Simulation summary

Calculations on a shorted FeCAP made of (001)-oriented Pca21 Hf0.5Zr0.5O2 and (111)-oriented, titanium-terminated TiN electrodes (8 cation planes across the film, ordered alloy, misfit taken up by straining the rock-salt TiN, abrupt single-domain approximation, P measured from cubic fluorite, 1/2 N inserted per terminal cation at the top interface, upward polarization) with TASK on r2SCAN+rVV10 geometries (remark: not checked against measurements; a band edge is near the Fermi level in r2SCAN+rVV10, so carriers may spill into the film; electrons in the film probably pin an interface's barrier; the reference film became distorted at an interface) yield a shift of the top interface's electron barrier from the stoichiometric interface's of -0.29 eV.

Calculations on a metal-ferroelectric-metal stack of (111)-oriented Pca2_1 Hf0.5Zr0.5O2 and Ir(111) electrodes at zero bias (6 cation planes thick, ordered alloy, fcc Ir strained to fit the film, abrupt single-domain model, polarization counted from cubic fluorite, with 1/2 O removed and 1/2 F added for each outermost cation at its top interface, polarized away from the top interface) with LDA on r2SCAN+rVV10 geometries (remark: not checked against measurements) yield a shift of the top interface's electron barrier from the stoichiometric interface's of -0.30 eV.

Calculations on a shorted capacitor of polar (Pca21) Hf0.5Zr0.5O2 (001) between O-ended RuO2(100) electrodes (8 cation planes thick, ordered alloy, rutile RuO2 strained to fit the film, abrupt single-domain model, polarization counted from cubic fluorite, with 1/2 N added for each outermost cation at its top interface, polarized toward the top interface) with PBEsol on r2SCAN+rVV10 geometries (remark: not checked against measurements; sensitive to spin; sensitive to spin in the reference capacitor; the reference film became distorted at an interface) yield a shift of the top interface's electron barrier from the stoichiometric interface's of 1.12 eV.

Calculations on a wurtzite Al0.67Sc0.33N(0001) film sandwiched between Ti-terminated TiN(111) electrodes under short-circuit conditions (8 cation planes thick, ordered alloy with zigzag chains of the rarer cation, rock-salt TiN strained to fit the film, abrupt single-domain model, with 1 N removed and 1 O added for each outermost cation at its top interface, polarized toward the top interface) with LDA on r2SCAN+rVV10 geometries (remark: not checked against measurements; the electrode is strained by up to 5.6%; a band edge is near the Fermi level in r2SCAN+rVV10, so carriers may spill into the film) yield a shift of the top interface's electron barrier from the stoichiometric interface's of -1.54 eV.